Calculated properties

* subsurface interstitial N under the Si/Ti-terminated C54-TiSi₂(131) surface, axes a < b < c, the most weakly bound atom of an adsorbed layer of 9.5 N atoms/nm² (7 per cell), with the others left on the surface, most stable site 2.15 to 4.3 Å deep: rev-vdW-DF2 (remark: this method missed its lab check on pure metals; the layer reconstructs the surface, and other reconstructions may be lower) energy relative to N on the surface 1.43 eV